CdTiO3 (Pnma), (010) surface by r2SCAN → γ_surf 1.12 J/m²
(0001) rhombohedral As₂TeSe₂ surface (#160) by r2SCAN → γ_surf 0.07 J/m²
Sr3Co(CN)3 (P63/m), (0001) surface, no spin by r2SCAN → γ_surf 0.71 J/m²
(102) monoclinic YTlP₂Se₆ surface (#4) by r2SCAN+rVV10 → γ_surf 0.39 J/m²
(10-4) α-Bi₄P₆Se₁₈ surface by r2SCAN+rVV10 → γ_surf 0.29 J/m²
Na4GaAl2Si3O12Cl (Cc), (111) surface by r2SCAN → γ_surf 1.08 J/m²
GdCdSn (P-62m), (21-31) surface by r2SCAN → γ_surf 0.80 J/m²
(302) o-Zr₃N₄ surface by r2SCAN+rVV10 (remark: may be polar) → γ_surf 2.11 J/m²
(110) tetragonal Cu₈As surface (#139) by r2SCAN → γ_surf 1.31 J/m²
ScCoGe (Pnma), (201) surface, no spin by PBEsol → γ_surf 1.86 J/m²
(110) monoclinic DyRb₂P₅O₁₅ surface (#9) by r2SCAN (remark: may be polar) → γ_surf 0.80 J/m²
(001) orthorhombic IrSi surface by r2SCAN → γ_surf 2.35 J/m²
Li5MgIn2 (R-3m), (10-14) surface by r2SCAN → γ_surf 0.74 J/m²
K2LiGaAs2 (Cmce), (010) surface by r2SCAN → γ_surf 0.15 J/m²
NaZnSb2 (Pmmn), (001) surface by r2SCAN+rVV10 → γ_surf 0.41 J/m²
(331) cubic CoV surface (#227) by r2SCAN → γ_surf 2.52 J/m²